Calculated properties

HSE06@PBE gives Ag1 Cs3 O1 (space group P6_3/mmc, #194) a calculated Eg (direct) of 2.593 eV.